Computed values

Within r²SCAN, the (101) face of ordered W₀.₅Mo₀.₅ [P4/nmm, no. 129] (terminated by 2 Mo, with WMo beneath) is found to have a workfunction of 3.98 eV.